First-principles data

compound, system, theory, remark, ¹⁷O C_Q [MHz]
InGaZnO4 quenched into the amorphous state at 3 K ps⁻¹, "O atom (bonded to 1 In and 2 Ga; to 2 In and 1 Ga without the defect; 1.63 Å from the defect) at interstitial H (charge -1; as a hydroxyl; nearest metals Ga at 2.2 Å, In at 2.5 Å, Zn at 2.6 Å, Ga at 2.7 Å and Ga at 2.8 Å)", LAK on r2SCAN geometries, "such values missed their lab check; a learned potential made the glass; it may ionize in a larger cell; metals trap two of the electrons, and in HSE06 such forms are almost never as stable as charge +1; includes a lasting rearrangement of the glass", -3.73